compound  case  functional  remark  result
near-interface Si vacancy, SiO2 on relaxed (001) Si0.25Ge0.75  at a depth of 8.0 Å in the Si0.25Ge0.75 from interface 1, with 3 Ge + 1 Si as nearest neighbors  r²SCAN  one site in one model; includes a wider rearrangement of the stack; the carrier is trapped on other atoms nearby; not converged with the cell's size; the same calculation in HSE06 missed its lab check  U_eff (q = +1) 0.35 eV; U_eff (q = 0) 0.28 eV
V_In near the interface of coherently strained In0.5Ga0.5As on InP(001)  5.1 Å deep in In0.5Ga0.5As, measured from interface 1, 4-fold coordinated by As  HSE  one site in one model; the defect moves or rebonds away from this site; not converged with the cell's size; this method missed its lab check  U_eff (q = +2) -0.51 eV; U_eff (q = +1) 1.05 eV; U_eff (q = 0) -0.51 eV